[PET-OMat-S (machine-learned potential)] NaLiMnI3Br (space group P1): GH = 2.32 GPa, polycrystalline Young's modulus (Hill) = 6.26 GPa, maximum zone-centre vibrational frequency of the computational cell = 278.5 cm-1, ΔE_mix vs. I-4 NaLiMnI4 and I-4 NaLiMnBr4 = 0.487 meV/atom, Hill-averaged Poisson ratio = 0.346, polycrystalline P-wave velocity = 1.760 km s⁻¹